Relaxed structures from a DFT study of interstitial Co in Al8SbAs7 (F-43m)

They can include metastable forms and reference structures, such as a clean host or a free molecule. Learned potentials proposed many of the starting structures, and made any amorphous part.

A periodic cell (Al32As28CoSb4, charge +3), relaxed in r2SCAN with forces of up to 0.19 eV/Å left:
65
Lattice="0 11.485 0 -11.485 0 0 0 0 11.485" pbc="T T T"
As -2.863 2.839 0.021
As -8.614 2.868 0.001
As -0.006 5.745 0.032
As -8.642 8.618 0.02
As -5.737 11.475 0.031
Sb -5.729 5.748 0.053
Al -4.302 1.42 1.444
Al -1.442 4.283 1.407
Al -10.062 7.179 1.444
Al -4.056 7.425 1.37
Al -7.198 10.039 1.407
Al -9.985 1.497 1.5
Al -7.275 4.207 1.518
Al -1.428 10.054 1.516
Co -5.455 6.025 2.646
As -2.868 0.002 2.883
As -5.721 2.89 2.895
As -0.013 2.874 2.888
As -2.97 5.725 2.897
As -8.592 5.76 2.896
As -5.756 8.51 2.897
As -11.479 8.614 2.883
As -8.607 11.468 2.887
Al -1.42 1.417 4.33
Al -7.262 1.498 4.265
Al -9.984 4.22 4.266
Al -1.516 7.293 4.264
Al -4.189 9.966 4.264
Al -10.064 10.062 4.33
Al -4.316 4.241 4.419
Al -7.241 7.165 4.419
Sb -0.007 5.736 5.732
Sb -5.746 11.476 5.731
As -11.477 0.004 5.759
As -8.622 2.859 5.781
As -2.841 2.85 5.774
As -5.739 5.743 5.764
As -8.631 8.641 5.775
As -2.861 8.62 5.799
Al -10.059 1.422 7.2
Al -7.189 4.292 7.196
Al -4.301 7.181 7.2
Al -1.407 10.074 7.195
Al -4.233 1.491 7.251
Al -1.478 4.248 7.26
Al -9.99 7.248 7.252
Al -7.233 10.004 7.259
As -8.598 0.018 8.628
As -2.858 0.011 8.611
As -11.463 2.883 8.628
As -5.752 2.88 8.645
As -8.6 5.729 8.645
As -2.862 5.758 8.629
As -11.471 8.624 8.611
As -5.725 8.62 8.63
Al -1.474 1.497 9.979
Al -4.174 4.221 9.997
Al -1.375 7.162 10.029
Al -7.258 7.306 9.999
Al -9.985 10.008 9.979
Al -4.319 10.106 10.029
Al -7.169 1.421 10.083
Al -10.061 4.313 10.083
As -2.752 8.729 11.39
Sb -11.453 0.029 11.471

A periodic cell (Al32As28CoSb4, charge +3, atomic moments summing to 3 μB), relaxed in r2SCAN with forces of up to 0.15 eV/Å left:
65
Lattice="0 11.485 0 -11.485 0 0 0 0 11.485" pbc="T T T"
Sb -11.484 0 0.008
As -5.731 0.009 0.022
As -2.858 2.872 0.026
Sb -5.735 5.747 0.005
As -11.472 5.751 0.022
As -8.608 8.623 0.026
Al -4.294 1.435 1.437
Al -1.423 4.32 1.429
Al -10.046 7.187 1.437
Al -7.162 10.059 1.43
Al -9.961 1.521 1.524
Al -7.278 4.203 1.461
Al -4.178 7.303 1.46
Al -1.483 9.998 1.521
Co -5.714 5.768 2.809
As -2.862 0.018 2.881
As -5.721 2.909 2.883
As -0.011 2.883 2.889
As -2.891 5.739 2.89
As -8.572 5.76 2.883
As -11.464 8.618 2.881
As -5.743 8.591 2.889
As -8.599 11.471 2.889
Al -1.415 1.419 4.33
Al -7.238 1.534 4.259
Al -9.948 4.244 4.259
Al -1.493 7.267 4.252
Al -4.214 9.989 4.252
Al -10.063 10.066 4.329
Al -4.256 4.279 4.388
Al -7.203 7.226 4.388
As -5.731 5.751 5.741
As -11.472 0.009 5.757
As -8.608 2.874 5.782
As -2.836 2.851 5.77
Sb -0.002 5.745 5.75
As -8.63 8.645 5.771
As -2.859 8.622 5.773
Sb -5.736 11.479 5.75
Al -10.052 1.429 7.188
Al -7.166 4.314 7.183
Al -4.293 7.187 7.183
Al -1.412 10.069 7.174
Al -4.234 1.511 7.257
Al -1.483 4.256 7.261
Al -9.97 7.247 7.257
Al -7.225 9.999 7.261
As -8.597 0.023 8.62
As -11.458 2.884 8.619
As -5.742 2.88 8.631
As -8.602 5.738 8.63
As -2.859 5.764 8.625
As -5.717 8.622 8.625
As -0.01 8.62 8.628
As -2.861 11.471 8.628
Al -1.487 1.533 9.964
Al -4.207 4.241 9.977
Al -7.241 7.274 9.976
Al -9.949 9.995 9.965
Al -7.152 1.422 10.064
Al -10.059 4.33 10.065
Al -1.411 7.17 10.07
Al -4.312 10.071 10.07
As -8.63 2.851 11.456
As -2.83 8.651 11.458

A periodic cell (Al32As28CoSb4, charge +1, atomic moments summing to 1.9 μB), relaxed in r2SCAN with forces of up to 0.20 eV/Å left:
65
Lattice="0 11.485 0 -11.485 0 0 0 0 11.485" pbc="T T T"
As -5.731 0.005 0.016
As -2.854 2.871 0.009
As -11.476 5.751 0.017
As -8.61 8.627 0.008
Al -4.29 1.44 1.432
Al -1.429 4.306 1.431
Al -10.041 7.192 1.432
Al -4.183 7.298 1.435
Al -7.176 10.053 1.431
Al -9.991 1.49 1.503
Al -7.259 4.221 1.464
Al -1.467 10.015 1.506
Co -5.66 5.818 2.833
As -8.602 0.002 2.879
As -2.863 0.012 2.88
As -11.48 2.88 2.879
As -5.722 2.903 2.884
As -2.892 5.747 2.881
As -8.578 5.758 2.883
As -11.47 8.618 2.879
As -5.734 8.59 2.881
Al -1.413 1.428 4.319
Al -7.237 1.503 4.266
Al -9.979 4.244 4.266
Al -1.491 7.254 4.266
Al -4.228 9.991 4.266
Al -10.053 10.068 4.319
Al -4.26 4.27 4.378
Al -7.212 7.222 4.377
Sb -5.734 0.006 5.741
Sb -11.476 5.749 5.742
As -5.731 5.751 5.738
As -11.472 0.008 5.755
As -8.607 2.875 5.761
As -2.837 2.853 5.772
As -8.627 8.644 5.772
As -2.856 8.627 5.761
Al -10.046 1.436 7.188
Al -7.176 4.305 7.184
Al -4.289 7.192 7.182
Al -1.417 10.064 7.185
Al -4.247 1.488 7.25
Al -1.472 4.261 7.252
Al -9.993 7.235 7.251
Al -7.221 10.009 7.253
As -8.602 0.016 8.621
As -2.858 0.005 8.618
As -11.465 2.88 8.621
As -5.737 2.88 8.623
As -8.602 5.744 8.623
As -2.862 5.756 8.622
As -11.477 8.624 8.618
As -5.725 8.619 8.622
Al -1.479 1.499 9.991
Al -4.221 4.239 9.998
Al -1.407 7.177 10.05
Al -7.243 7.261 9.997
Al -9.982 10.003 9.992
Al -4.304 10.075 10.05
Al -7.162 1.429 10.06
Al -10.052 4.32 10.06
Sb -11.474 0.009 11.482
As -8.622 2.86 11.473
Sb -5.732 5.751 11.477
As -2.824 8.657 11.454

A periodic cell (Al32As28CoSb4, charge -1), relaxed in r2SCAN with forces of up to 0.20 eV/Å left:
65
Lattice="0 11.485 0 -11.485 0 0 0 0 11.485" pbc="T T T"
As -5.765 0.013 0.02
Sb -0.005 0.015 0.009
As -8.617 2.881 0.001
As -2.88 2.882 0.008
As -0.006 5.762 0.008
As -8.617 8.634 0.024
Al -4.315 1.439 1.444
Al -1.434 4.312 1.435
Al -10.046 7.188 1.44
Al -9.985 1.502 1.508
Al -7.218 4.261 1.472
Al -4.252 7.223 1.473
Al -1.504 9.996 1.503
Al -7.187 10.051 1.457
As -2.886 0.004 2.887
As -5.746 2.874 2.878
As -0.006 2.881 2.881
As -8.605 5.739 2.857
As -2.874 5.737 2.873
As -5.73 8.606 2.86
As -0.001 8.618 2.874
As -8.627 11.473 2.892
Al -1.441 1.437 4.316
Al -7.225 1.466 4.262
Al -9.982 4.259 4.255
Al -4.313 4.307 4.314
Al -7.168 7.169 4.291
Al -1.475 7.221 4.253
Al -4.265 9.984 4.268
Al -10.085 10.057 4.334
As -8.588 8.628 5.643
As -8.607 2.862 5.734
As -2.875 2.873 5.746
As -5.747 5.751 5.747
As -2.858 8.605 5.734
As -0.017 0.011 5.765
Sb -11.426 5.785 5.773
Sb -5.788 11.427 5.793
Al -10.055 1.449 7.185
Al -4.258 1.467 7.228
Al -7.173 4.293 7.174
Al -1.47 4.261 7.22
Al -4.291 7.168 7.17
Al -1.455 10.052 7.188
Al -9.93 7.298 7.292
Al -7.312 9.935 7.31
Co -7.548 7.54 7.552
As -8.632 0.037 8.633
As -5.731 2.863 8.609
As 0 2.881 8.619
As -8.613 5.656 8.613
As -2.855 5.74 8.607
As -5.643 8.628 8.589
As -0.023 8.635 8.618
As -2.889 11.474 8.631
Al -7.289 7.3 9.93
Al -1.505 1.502 9.99
Al -4.253 4.261 9.983
Al -1.439 7.188 10.048
Al -9.991 9.993 9.992
Al -7.182 1.45 10.055
Al -10.067 4.323 10.069
Al -4.337 10.06 10.085
Sb -5.773 5.785 11.426
As -2.874 8.62 11.483

A periodic cell (Al32As28CoSb4, charge -1, atomic moments summing to 1.4 μB), relaxed in r2SCAN:
65
Lattice="0 11.485 0 -11.485 0 0 0 0 11.485" pbc="T T T"
As -5.757 0.008 0.004
Sb -0.007 0.004 0.008
As -2.876 2.89 0.01
As -2.883 8.617 -0.001
As -8.639 8.656 0.059
Al -4.304 1.436 1.437
Al -1.43 4.314 1.431
Al -9.998 1.512 1.501
Al -7.229 4.238 1.491
Al -10.049 7.186 1.463
Al -4.254 7.228 1.483
Al -1.508 9.988 1.51
Al -7.182 10.056 1.465
As -8.615 0.013 2.871
As -2.882 0.008 2.883
As -5.727 2.862 2.87
As -0.008 2.889 2.879
As -8.61 5.729 2.861
As -2.859 5.741 2.86
As -11.482 8.618 2.884
As -5.73 8.613 2.86
Al -7.225 1.478 4.25
Al -1.437 1.436 4.306
Al -9.988 4.258 4.261
Al -4.288 4.293 4.29
Al -7.165 7.158 4.267
Al -1.481 7.228 4.254
Al -4.258 9.984 4.259
Al -10.065 10.08 4.301
As -8.626 8.578 5.629
As -8.609 2.854 5.72
As -2.869 2.862 5.729
As -5.731 5.735 5.733
As -2.858 8.613 5.731
As -0.003 0.008 5.758
Sb -11.456 5.769 5.785
Sb -5.784 11.435 5.785
Al -7.148 4.239 7.149
Al -10.047 1.454 7.185
Al -4.249 1.477 7.227
Al -1.491 4.237 7.231
Al -4.265 7.159 7.167
Al -1.464 10.056 7.184
Al -10.004 7.341 7.306
Al -7.317 9.948 7.319
Co -7.624 7.586 7.624
As -8.634 0.042 8.636
As -2.869 0.013 8.617
As -11.476 2.88 8.616
As -5.719 2.853 8.611
As -8.564 5.648 8.562
As -2.859 5.729 8.612
As -5.627 8.581 8.627
As -0.06 8.656 8.641
Al -7.184 1.454 10.049
Al -1.499 1.513 9.999
Al -4.259 4.257 9.989
Al -7.303 7.341 10.002
Al -9.985 9.987 9.986
Al -10.056 4.313 10.058
Al -1.463 7.186 10.051
Al -4.299 10.08 10.067
As -8.615 2.879 11.478
As -11.479 5.769 11.48
Sb -5.782 5.77 11.456

A periodic cell (Al32As28CoSb4, atomic moments summing to 1.1 μB), relaxed in r2SCAN:
65
Lattice="0 11.485 0 -11.485 0 0 0 0 11.485" pbc="T T T"
As -5.758 0.015 0.012
Sb -0.015 0.012 0.016
As -2.881 2.889 0.009
As -0.002 5.762 0.003
As -8.638 8.647 0.04
Al -4.308 1.438 1.439
Al -1.431 4.315 1.433
Al -10.053 7.18 1.449
Al -7.18 10.059 1.45
Al -10.003 1.508 1.499
Al -7.225 4.247 1.483
Al -4.255 7.229 1.48
Al -1.503 9.995 1.505
As -8.616 0.011 2.871
As -2.883 0.005 2.884
As -5.736 2.87 2.876
As -0.007 2.889 2.883
As -8.613 5.728 2.858
As -2.865 5.745 2.866
As -11.481 8.618 2.88
As -5.734 8.615 2.858
Al -1.437 1.438 4.309
Al -7.222 1.474 4.258
Al -9.993 4.264 4.266
Al -4.299 4.31 4.301
Al -7.162 7.157 4.265
Al -1.478 7.229 4.257
Al -4.261 9.987 4.262
Al -10.08 10.098 4.303
As -8.626 8.587 5.637
As -8.612 2.854 5.728
As -2.875 2.869 5.737
As -5.741 5.746 5.742
As -2.857 8.615 5.736
As -0.011 0.015 5.76
Sb -11.461 5.771 5.776
Sb -5.776 11.437 5.778
Al -10.05 1.442 7.183
Al -4.257 1.474 7.223
Al -1.482 4.247 7.226
Al -7.149 4.251 7.15
Al -4.264 7.157 7.164
Al -1.449 10.059 7.182
Al -10.001 7.32 7.283
Al -7.292 9.945 7.295
Co -7.574 7.535 7.575
As -8.628 0.017 8.629
As -2.87 0.011 8.617
As -11.479 2.876 8.616
As -5.727 2.854 8.614
As -8.58 5.656 8.579
As -2.856 5.729 8.614
As -5.635 8.589 8.627
As -0.04 8.648 8.64
Al -1.498 1.508 10.004
Al -4.264 4.263 9.994
Al -7.28 7.319 10
Al -10.004 10.007 10.005
Al -7.181 1.442 10.051
Al -10.072 4.308 10.074
Al -1.448 7.18 10.055
Al -4.302 10.098 10.083
As -8.615 2.876 11.48
Sb -5.774 5.771 11.462
As -2.878 8.619 11.483

A periodic cell (Al32As28CoSb4, atomic moments summing to 2.2 μB), relaxed in r2SCAN with forces of up to 0.15 eV/Å left:
65
Lattice="0 11.485 0 -11.485 0 0 0 0 11.485" pbc="T T T"
Sb -11.474 0.008 0.001
As -5.733 0.004 0.006
As -2.859 2.866 0.019
As -11.478 5.748 0.006
As -8.615 8.622 0.02
Al -4.302 1.42 1.445
Al -1.421 4.311 1.439
Al -10.062 7.178 1.445
Al -4.189 7.292 1.441
Al -7.17 10.061 1.439
Al -9.986 1.496 1.495
Al -7.249 4.233 1.48
Al -1.467 10.014 1.508
Co -5.676 5.804 2.828
As -8.605 0.007 2.877
As -2.856 0.006 2.884
As -11.475 2.876 2.877
As -5.72 2.885 2.877
As -2.876 5.748 2.877
As -8.596 5.761 2.876
As -11.474 8.625 2.885
As -5.733 8.605 2.877
Al -1.41 1.428 4.32
Al -7.229 1.499 4.261
Al -9.983 4.253 4.261
Al -1.491 7.249 4.266
Al -4.233 9.991 4.266
Al -10.053 10.072 4.319
Al -4.29 4.293 4.354
Al -7.187 7.191 4.354
Sb -5.732 0.004 5.745
Sb -11.476 5.752 5.745
As -11.472 0.009 5.756
As -8.6 2.883 5.761
As -2.838 2.871 5.757
As -5.725 5.756 5.765
As -8.611 8.643 5.756
As -2.865 8.617 5.772
Al -10.044 1.437 7.188
Al -4.238 1.494 7.239
Al -7.164 4.317 7.199
Al -9.987 7.245 7.24
Al -4.303 7.178 7.213
Al -1.419 10.062 7.185
Al -1.471 4.259 7.253
Al -7.223 10.009 7.254
As -8.604 0.013 8.622
As -2.857 0.008 8.615
As -11.468 2.877 8.621
As -5.729 2.872 8.621
As -8.609 5.751 8.62
As -2.852 5.753 8.631
As -11.474 8.625 8.616
As -5.728 8.629 8.631
Al -1.482 1.499 9.996
Al -4.224 4.239 9.999
Al -1.403 7.174 10.046
Al -7.244 7.258 9.997
Al -9.983 10 9.997
Al -4.307 10.079 10.046
Al -7.163 1.427 10.051
Al -10.054 4.318 10.051
As -8.613 2.869 11.464
Sb -5.732 5.752 11.467
As -2.825 8.657 11.451

A periodic cell (Al32As28CoSb4, charge +2, atomic moments summing to 1.4 μB), relaxed in r2SCAN with forces of up to 0.13 eV/Å left:
65
Lattice="0 11.485 0 -11.485 0 0 0 0 11.485" pbc="T T T"
As -5.732 0.007 0.014
As -2.854 2.868 0.011
As -11.475 5.749 0.014
As -8.614 8.627 0.011
Al -4.294 1.44 1.429
Al -1.423 4.309 1.425
Al -10.042 7.187 1.428
Al -7.172 10.059 1.425
Al -9.982 1.499 1.514
Al -7.27 4.211 1.466
Al -4.164 7.318 1.451
Al -1.472 10.009 1.512
Co -5.664 5.815 2.821
As -2.866 0.014 2.874
As -5.722 2.904 2.879
As -0.002 2.881 2.882
As -2.892 5.738 2.882
As -8.577 5.759 2.879
As -11.467 8.616 2.875
As -5.743 8.589 2.881
As -8.6 11.479 2.882
Al -1.413 1.423 4.321
Al -7.234 1.518 4.267
Al -9.963 4.247 4.267
Al -1.486 7.273 4.268
Al -4.209 9.996 4.268
Al -10.058 10.069 4.321
Al -4.264 4.267 4.379
Al -7.213 7.217 4.378
Sb -0.001 5.74 5.739
As -5.731 5.75 5.73
Sb -5.742 11.481 5.74
As -11.473 0.009 5.754
As -8.607 2.874 5.763
As -2.838 2.852 5.767
As -8.63 8.643 5.767
As -2.859 8.623 5.765
Al -10.046 1.434 7.185
Al -7.171 4.31 7.181
Al -4.294 7.188 7.179
Al -1.414 10.068 7.179
Al -4.231 1.502 7.261
Al -1.477 4.255 7.261
Al -9.98 7.25 7.261
Al -7.226 10.003 7.261
As -8.604 0.017 8.617
As -11.464 2.877 8.617
As -5.744 2.88 8.626
As -8.601 5.737 8.626
As -2.864 5.758 8.619
As -5.723 8.617 8.619
As -0.001 8.623 8.618
As -2.859 11.48 8.618
Al -1.478 1.512 9.989
Al -4.202 4.243 10.001
Al -7.239 7.28 10.001
Al -9.97 10.004 9.991
Al -7.164 1.424 10.062
Al -10.057 4.318 10.061
Al -1.406 7.17 10.051
Al -4.312 10.075 10.052
As -2.826 8.655 11.446
Sb -11.483 0 11.479
As -8.628 2.853 11.468
Sb -5.739 5.742 11.48

A periodic cell (Al32As28CoSb4, charge -1), relaxed in r2SCAN with forces of up to 0.12 eV/Å left:
65
Lattice="0 11.485 0 -11.485 0 0 0 0 11.485" pbc="T T T"
As -5.691 0.017 0.01
Sb -0.026 0.026 0.024
As -0.022 5.687 0.022
Sb -5.757 5.753 0.017
As -8.621 8.615 0.003
Al -10.055 7.135 1.419
Al -7.14 10.048 1.412
Al -9.937 1.488 1.487
Al -4.225 1.464 1.469
Al -7.243 4.232 1.5
Al -1.479 4.219 1.477
Al -4.236 7.238 1.498
Al -1.492 9.938 1.49
Co -1.814 1.789 1.818
As -11.383 2.877 2.849
As -5.734 2.869 2.859
As -8.619 5.729 2.878
As -2.868 5.738 2.866
As -11.454 8.588 2.862
As -5.745 8.603 2.871
As -2.872 11.382 2.87
As -8.584 11.456 2.858
Al -7.232 1.498 4.231
Al -1.472 1.465 4.22
Al -1.502 7.238 4.234
Al -10.007 4.259 4.279
Al -4.297 4.295 4.295
Al -7.173 7.16 4.305
Al -4.269 9.983 4.266
Al -10.05 10.052 4.296
Sb -5.746 0.011 5.747
As -0.012 0.017 5.686
As -8.608 2.869 5.739
As -2.86 2.87 5.732
As -5.738 5.733 5.735
As -8.611 8.608 5.731
As -2.873 8.604 5.743
Sb -0.021 5.754 5.757
Al -10.049 1.411 7.14
Al -1.415 10.051 7.138
Al -4.231 1.5 7.231
Al -1.502 4.232 7.243
Al -7.172 4.302 7.169
Al -9.989 7.237 7.241
Al -4.308 7.161 7.169
Al -7.236 9.984 7.233
As -11.452 2.859 8.584
As -5.741 2.869 8.605
As -8.613 5.73 8.613
As -2.88 5.731 8.615
As -5.733 8.609 8.608
As -0.008 8.614 8.617
As -8.616 11.481 8.614
As -2.861 11.456 8.584
Al -1.49 1.489 9.937
Al -7.143 1.412 10.046
Al -4.279 4.259 10.003
Al -7.242 7.239 9.987
Al -10.01 10.003 10.005
Al -4.3 10.051 10.05
Al -10.059 4.295 10.057
Al -1.421 7.133 10.054
As -8.585 2.86 11.45
As -2.853 2.877 11.384
As -2.863 8.587 11.451

A periodic cell (Al32As28CoSb4, atomic moments summing to 1.2 μB), relaxed in r2SCAN:
65
Lattice="0 11.485 0 -11.485 0 0 0 0 11.485" pbc="T T T"
Al -4.326 1.436 1.404
Al -1.431 4.308 1.386
Al -10.057 7.165 1.386
Al -7.191 10.058 1.403
Al -10.002 1.502 1.479
Al -7.25 4.248 1.473
Al -4.256 7.242 1.482
Al -1.51 9.983 1.484
As -2.885 0.009 2.842
As -5.746 2.879 2.848
As -2.876 5.719 2.826
As -8.622 5.752 2.85
As -11.468 8.608 2.827
As -5.763 8.62 2.845
As -8.628 11.479 2.849
As -0.018 2.877 2.856
Al -7.255 1.504 4.219
Al -10.012 4.266 4.227
Al -1.498 7.231 4.17
Al -4.316 10.05 4.21
Al -1.435 1.406 4.288
Al -4.313 4.315 4.29
Al -7.162 7.165 4.289
Al -10.066 10.044 4.29
As -2.892 8.627 5.612
Sb -5.779 0.022 5.745
As -2.883 2.844 5.689
As -8.634 2.88 5.718
As -5.717 5.759 5.735
Sb -0.036 5.761 5.742
As -8.603 8.61 5.693
As -0.021 11.449 5.735
Al -10.06 1.41 7.143
Al -7.166 4.307 7.138
Al -4.248 1.493 7.221
Al -1.493 4.169 7.2
Al -9.94 7.224 7.204
Al -4.284 7.23 7.172
Al -7.256 9.979 7.221
Al -1.481 9.994 7.171
Co -1.838 7.49 7.547
As -8.619 0.005 8.59
As -11.466 2.845 8.591
As -5.757 2.867 8.587
As -2.847 5.64 8.597
As -8.6 5.716 8.587
As -11.41 8.593 8.597
As -5.751 8.62 8.593
As -2.88 11.468 8.588
Al -7.188 1.435 10.034
Al -1.513 1.494 9.957
Al -4.3 4.239 9.998
Al -10.067 4.314 10.026
Al -7.254 7.244 9.959
Al -1.483 7.23 10.03
Al -10.003 10.041 9.998
Al -4.322 10.053 10.029
As -0.021 5.758 11.436
As -5.756 0.005 11.46
Sb -0.035 0.017 11.482
As -8.628 2.876 11.458
As -2.883 2.872 11.457
Sb -5.764 5.765 11.473
As -8.63 8.622 11.454
As -2.896 8.63 11.476

A periodic cell (Al32As28CoSb4, charge -1), relaxed in r2SCAN with forces of up to 0.20 eV/Å left:
65
Lattice="0 11.485 0 -11.485 0 0 0 0 11.485" pbc="T T T"
As -2.85 2.86 0.021
As -11.468 5.721 0.003
As -8.597 8.6 0.018
As -2.863 8.596 0.006
Sb -11.468 11.479 0.001
As -5.743 11.476 0
Sb -5.762 5.691 0.06
Al -4.303 1.405 1.431
Al -10.046 7.151 1.435
Al -7.16 10.034 1.446
Al -9.962 1.496 1.5
Al -1.419 4.301 1.451
Al -4.242 7.209 1.508
Al -1.479 9.98 1.501
Al -7.293 4.182 1.559
As -2.84 0.005 2.877
As -11.469 2.87 2.865
As -5.608 2.882 2.866
As -2.836 5.746 2.892
As -8.556 5.846 2.886
As -11.459 8.605 2.874
As -5.698 8.631 2.883
As -8.597 11.457 2.861
Co -7.508 3.882 3.907
Al -7.282 1.556 4.194
Al -9.885 4.193 4.194
Al -1.413 1.449 4.309
Al -4.266 4.311 4.33
Al -7.136 7.228 4.332
Al -1.449 7.226 4.269
Al -10.027 10.043 4.302
Al -4.225 10.017 4.272
Sb -5.76 0.057 5.707
Sb -11.404 5.704 5.706
As -5.73 5.744 5.739
As -11.465 11.484 5.727
As -2.833 2.885 5.76
As -8.59 8.635 5.761
As -2.844 8.613 5.754
As -8.587 2.893 5.855
Al -10.044 1.416 7.174
Al -4.23 1.492 7.228
Al -7.145 4.311 7.221
Al -1.446 4.266 7.236
Al -9.963 7.222 7.23
Al -4.285 7.17 7.184
Al -7.197 10.015 7.238
Al -1.404 10.05 7.178
As -8.591 0.003 8.618
As -11.46 2.868 8.613
As -5.702 2.873 8.63
As -2.848 5.742 8.625
As -8.583 5.755 8.635
As -11.466 8.602 8.612
As -5.715 8.609 8.619
As -2.855 11.474 8.61
Al -7.16 1.439 10.046
Al -1.476 1.494 9.99
Al -10.028 4.302 10.043
Al -4.228 4.252 10.029
Al -7.197 7.225 10.025
Al -9.965 9.982 9.994
Al -1.413 7.171 10.061
Al -4.292 10.046 10.06
As -8.609 2.858 11.455

A periodic cell (Al64As56CoSb8, charge +1, atomic moments summing to 1.9 μB), relaxed in r2SCAN with forces of up to 0.14 eV/Å left:
129
Lattice="-11.485 0 11.485 0 11.485 11.485 -11.485 11.485 0" pbc="T T T"
As -2.868 2.87 0.004
Sb -5.74 5.745 0.006
As -8.614 8.616 0.004
As -2.876 0.004 2.871
As -5.737 2.874 2.87
As -8.611 5.748 2.87
As -2.872 5.739 2.871
As -11.481 8.609 2.871
As -5.747 8.613 2.871
Al -4.311 4.313 4.308
Al -7.173 7.175 4.308
Al -10.05 10.052 4.31
Al -12.918 12.92 4.31
As -8.614 2.87 5.748
As -2.871 2.874 5.733
As -5.742 5.744 5.738
As -8.612 8.614 5.734
As -2.868 8.616 5.747
As -11.484 11.487 5.734
As -14.345 8.626 5.762
As -8.624 14.347 5.759
Al -7.171 4.314 7.166
Al -9.992 7.239 7.229
Al -4.311 7.173 7.166
Al -7.237 9.994 7.228
Al -12.904 10.067 7.185
Al -10.064 12.907 7.184
Al -15.731 12.98 7.228
Al -12.977 15.734 7.228
As -8.612 0.007 8.614
As -11.478 2.872 8.614
As -5.746 2.876 8.611
As -14.359 5.748 8.617
As -8.609 5.74 8.611
As -2.873 5.748 8.61
As -17.221 8.611 8.616
As -11.489 8.609 8.613
As -5.738 8.611 8.61
As -0.003 8.615 8.613
As -14.362 11.481 8.613
As -8.606 11.492 8.613
As -2.87 11.481 8.613
As -11.479 14.365 8.613
As -5.747 14.361 8.615
As -8.608 17.222 8.615
Al -10.059 4.321 10.043
Al -7.253 7.256 9.989
Al -9.999 10.002 9.978
Al -4.32 10.063 10.04
Al -18.649 12.91 10.043
Al -12.969 12.972 9.978
Al -15.714 15.718 9.987
Al -12.906 18.651 10.04
Al -12.916 7.177 10.057
Al -15.793 10.053 10.058
Al -7.174 12.919 10.058
Al -10.051 15.796 10.059
Sb -11.483 0.002 11.482
As -8.635 2.85 11.457
As -11.482 5.741 11.489
Sb -5.74 5.744 11.48
As -14.355 8.614 11.481
As -8.624 8.624 11.483
As -2.842 8.643 11.452
As -17.229 11.487 11.489
Sb -11.484 11.488 11.487
As -5.739 11.483 11.489
As -14.346 14.346 11.482
As -8.613 14.357 11.481
As -11.487 17.23 11.489
Al -12.92 4.313 12.918
Al -10.053 7.187 12.904
Al -18.658 10.05 12.918
Al -7.185 10.05 12.904
Al -15.782 12.916 12.904
Al -4.311 12.922 12.918
Al -18.76 15.695 12.937
Al -12.919 15.784 12.903
Al -10.048 18.658 12.917
Al -15.684 18.771 12.928
Al -15.732 7.239 12.98
Al -12.979 9.991 12.976
Al -21.482 12.973 12.988
Al -9.989 12.982 12.977
Al -7.236 15.734 12.979
Al -12.967 21.488 12.99
Co -17.19 17.262 14.337
As -11.486 2.877 14.356
As -11.478 8.612 14.356
As -20.093 11.484 14.356
As -14.357 11.491 14.357
As -8.609 11.479 14.355
As -17.214 14.382 14.356
As -11.491 14.361 14.356
As -20.072 17.24 14.357
As -14.384 17.218 14.359
As -17.236 20.071 14.36
Al -12.982 7.237 15.73
Al -15.732 9.986 15.73
Al -18.733 12.991 15.74
Al -7.235 12.984 15.73
Al -21.464 15.722 15.739
Al -9.984 15.734 15.729
Al -12.99 18.738 15.741
Al -15.717 21.466 15.74
Al -10.063 10.066 15.786
Al -12.904 12.906 15.787
Al -15.749 15.747 15.858
Al -18.708 18.706 15.858
Sb -11.478 5.745 17.215
Sb -17.224 11.491 17.214
As -11.484 11.485 17.231
Sb -5.741 11.482 17.214
As -17.225 17.23 17.217
Sb -11.488 17.228 17.213
As -8.641 8.644 17.252
As -14.325 14.328 17.252
Al -12.917 10.052 18.659
Al -10.051 12.918 18.658
Al -15.744 12.97 18.732
Al -12.967 15.746 18.733
Al -18.671 15.783 18.658
Al -21.484 18.711 18.732
Al -15.781 18.674 18.662
Al -18.708 21.488 18.733
Al -12.978 12.981 21.476
Al -15.734 15.736 21.483
Al -18.718 18.72 21.483
Al -21.473 21.476 21.475
